Simulation summary

* ordered InTe₀.₅Se₀.₅ (R3m): PBE+D3(BJ) lowest optical phonon at the zone centre (negative if imaginary) 19.42 cm⁻¹
* NiSi (Pmmn), -2.4% biaxial strain in the (100) plane: GGA-PBEsol lowest optical phonon at the zone centre (negative if imaginary) 191.3 cm⁻¹
* AsGa₂AlN₄ (P4̄m2): GGA-PBEsol lowest optical phonon at the zone centre (negative if imaginary) -187.8 cm⁻¹
* WSe₂ (P6₃/mmc), on the lattice of WS2: rev-vdW-DF2 lowest optical phonon at the zone centre (negative if imaginary) 40.31 cm⁻¹
* C (Fd-3m), +2% biaxial strain in the (110) plane: GFN1-xTB (tight binding) lowest optical phonon at the zone centre (negative if imaginary) 1251 cm⁻¹
* GaN, +1.5% uniaxial strain along [11-20], other dimensions held: Tersoff (force field) lowest optical phonon at the zone centre (negative if imaginary) 152.8 cm⁻¹
* CaSrO4 (I422), -1.5% uniaxial strain along [001]: r2SCAN meta-GGA lowest optical phonon at the zone centre (negative if imaginary) 171.5 cm⁻¹
* ordered Sn₀.₂Si₀.₈C (P3m1): PET-OMAD-S (machine-learned potential) lowest optical phonon at the zone centre (negative if imaginary) 97.94 cm⁻¹
* beta-GaS (P6₃/mmc): MACE-MPA-0+D3(BJ) (machine-learned potential) lowest optical phonon at the zone centre (negative if imaginary) 24.69 cm⁻¹
* Bi₂O₂Te (I4/mmm): CHGNet 0.3.0 (machine-learned potential) lowest optical phonon at the zone centre (negative if imaginary) 14.35 cm⁻¹
* L10 FeNi (P4/mmm), -3% uniaxial strain along [110]: GGA-PBEsol lowest optical phonon at the zone centre (negative if imaginary) 201.1 cm⁻¹
* In₂NAs (R3m), -2% biaxial strain in the (0001) plane: GGA-PBE lowest optical phonon at the zone centre (negative if imaginary) 52.26 cm⁻¹
* GaAlO₃ (R32), +1% biaxial strain in the (0001) plane: GGA-PBEsol lowest optical phonon at the zone centre (negative if imaginary) 185.7 cm⁻¹, mean electronic relative permittivity 3.818, long-wavelength refractive index (mean over directions) 1.954, birefringence (extraordinary less ordinary index) -0.037
* TiIn (P4/mmm): WC lowest optical phonon at the zone centre (negative if imaginary) 172.2 cm⁻¹
* SnSSe, sheet, +1.2% biaxial strain in its plane: rev-vdW-DF2 lowest optical phonon at the zone centre (negative if imaginary) 125.8 cm⁻¹
* ordered Ge₀.₂₅Si₀.₇₅ (P4̄m2), -3% biaxial strain in the (100) plane: MACE-MPA-0 (machine-learned potential) lowest optical phonon at the zone centre (negative if imaginary) 122.8 cm⁻¹